| Compound | Symmetry | Case | Method | Remark | Result |
|---|---|---|---|---|---|
| V2PdAuS4 | P312, No. 149 | - | HSE | doubtful: it includes the strain energy of another functional's geometry | ΔHf -0.82 eV per atom |
| Au2InPd7Sn2 | Cm | at 10 GPa | GGA-PBEsol | - | electronic density of states near the Fermi level (within about 0.4 eV) 0.403 states/eV per atom |
| BaMnOsO6 | P312, No. 149 | under biaxial strain of -4.5% in the (0001) plane, other dimensions fixed | GGA-PBEsol | - | highest spin moment of any atom 2.355 Bohr magnetons |
| PtAgB2F8 | P-3m1, No. 164 | - | SevenNet-l3i5 (machine-learned potential) | - | minimum optical phonon frequency ω_min at the Γ point (imaginary modes negative) -122.3 1/cm |